First-principles data

We ran r2SCAN on a-B0.65La0.23Si0.12O1.337N0.149 (remark: a learned potential made the glass) and found that its ε(0) is 9.567.